Simulation summary

Cu₂InO₄Sc (P3̄m1, No. 164), tin incorporated on the scandium sublattice (Sn_{Sc}), substituted fraction x = 1/4
functional: PET-OMAD-S (machine-learned potential)
substitution energy E_sub: 5.97 eV

Al₂C₂TiV₃ (P3m1, No. 156), cadmium incorporated on the aluminum sublattice (Cd_{Al}) (next to 6 Al and 6 V), substituted fraction x = 1/8
functional: AM05
remark: doubtful: it includes the strain energy of another functional's geometry
substitution energy E_sub: 0.99 eV